According to DFT-r2SCAN, the (001) surface of SrCa2Ag (Cmcm) has a surface energy of 0.49 J/m^2.